Formula & Symmetry & Case & Functional & Wire-grid PER at 193 nm [dB] & TM transmittance of the wire-grid polarizer at 193 nm [%] \\
\hline
Ti5Te4 & I4/m & gap: HSE06, wavelength: 193, period: 100, width: 30, height: 150 & Meep, on PBEsol & 23.6 & 30 \\
tetragonal intermetallic Cu$_{5}$ZnGa$_{4}$ & P4/mmm, #123 & - & Meep, on r²SCAN & 12.5 & 29 \\
tetragonal praseodymium cobalt germanide (PrCoGe) & P4/nmm, #129 & - & Meep, on r²SCAN & 20.5 & 31 \\
orthorhombic calcium hafnate & Pnma, #62 & - & Meep, on r²SCAN with the gap of HSE06 & 3.3 & 72 \\
zircon-type ScPO4 & I41/amd & - & Meep, on r²SCAN with the gap of HSE06 & 0.2 & 96 \\
triclinic bismuth palladium oxide (BiPd$_{2}$O$_{4}$) & P$\bar{1}$, #2 & gap: HSE06, wavelength: 193, period: 100, width: 30, height: 150 & Meep, on r²SCAN & 21.4 & 28 \\
monoclinic lanthanum magnesium iron oxide (La$_{2}$MgFeO$_{6}$) & C2/m, #12 & - & Meep, on r²SCAN with the gap of HSE06 & 15.7 & 43 \\
AcMn2O6 & P-31m & - & Meep, on r²SCAN & 11.0 & 24 \\
CaSiO3 & P21/c & - & Meep, on r²SCAN with the gap of HSE06 & 0.0 & 96 \\
rhombohedral InSb$_{2}$Te$_{4}$ & R$\bar{3}$m, #166 & - & Meep, on r²SCAN+rVV10 & 11.3 & 23 \\
GaAl3N4 & Pm & - & Meep, on r²SCAN with the gap of HSE06 & 7.3 & 56 \\
calcite-type vanadium borate & - & - & Meep, on r²SCAN+U with the gap of HSE06 & 12.6 & 49 \\
FeSi2 & Fm-3m & - & Meep, on r²SCAN & 29.0 & 37 \\
orthorhombic calcium indium oxide (Ca$_{3}$In$_{4}$O$_{9}$) & Cmm2, #35 & gap: HSE06, wavelength: 193, period: 100, width: 30, height: 150 & Meep, on r²SCAN with the gap of HSE06 & 12.1 & 49 \\
rhombohedral intermetallic Dy$_{3}$Mg$_{8}$ & R$\bar{3}$m, #166 & - & Meep, on r²SCAN & 3.0 & 25 \\
orthorhombic intermetallic Ba$_{2}$PbBi$_{2}$ & Immm, #71 & - & Meep, on r²SCAN & 8.8 & 24 \\
orthorhombic intermetallic V$_{12}$AuGa$_{3}$ & Pmmm, #47 & gap: HSE06, wavelength: 193, period: 100, width: 30, height: 150 & Meep, on PBEsol & 17.6 & 31 \\
monoclinic mercury bismuth antimonide (HgBiSb) & Cm, #8 & gap: HSE06, wavelength: 193, period: 100, width: 30, height: 150 & Meep, on PBEsol & 8.7 & 24 \\
Hf3SnO8 & P2 & - & Meep, on r²SCAN with the gap of HSE06 & 6.9 & 57 \\
tetragonal calcium zirconium oxide (Ca$_{3}$Zr$_{2}$O$_{7}$) & I4/mmm, #139 & - & Meep, on r²SCAN with the gap of HSE06 & 16.1 & 26 \\
orthorhombic Sr$_{2}$PbO$_{4}$ (strontium orthoplumbate) & Pbam, #55 & - & Meep, on r²SCAN with the gap of HSE06 & 22.9 & 33 \\
tetragonal gadolinium palladium silicide (GdPdSi$_{3}$) & I4mm, #107 & - & Meep, on r²SCAN+rVV10 & 18.4 & 30 \\
Gd3SbO7 & Cmcm & - & Meep, on r²SCAN with the gap of HSE06 & 11.4 & 46 \\
monoclinic Al$_{2}$Ge$_{2}$O$_{7}$ & C2/c, #15 & - & Meep, on r²SCAN with the gap of HSE06 & 2.2 & 84 \\